r2SCAN meta-GGA gives Sc4Al3Ga (Cm) (remark: doubtful: the cell and its end members may not have kept one structure) a ΔE_mix vs. Cmcm ScGa and Cmcm ScAl of 10.63 meV per atom. r2SCAN meta-GGA gives Sc4AlGa3 (Cm) (remark: doubtful: the cell and its end members may not have kept one structure) a ΔE_mix vs. Cmcm ScGa and Cmcm ScAl of 20.66 meV per atom.